Calculations on orthorhombic BaO₆SrTi₂ [Imm2] with rigid-ion Morse (force field) (remark: doubtful) yield a mixing enthalpy with respect to Amm2 BaTiO₃ and Amm2 SrTiO₃ of 5.878 meV per atom.